Computed values

initially bare MgO(100), with O replaced by 2 Cl at 2.8 per nm², recoil ejection of Mg from the surface, kick along the outward normal to the Mg atom, which has 1 Mg-O and 3 Mg-Cl bonds to the surface and lies 0.40 Å below the highest atom, 1.41 nm² cell at 0 K | DFT (r2SCAN) | Mg–O distance (bond to the surface, before recoil) 2.11 Å | mean magnesium-chlorine bond length to the surface before the kick 2.30 Å | QTAIM charge of the kicked Mg atom prior to the kick 1.64 e | average net atomic charge (Bader) per Cl atom bonded to it before the recoil is applied -0.85 e | average net atomic charge (Bader) per O atom bonded to it before the recoil is applied -1.68 e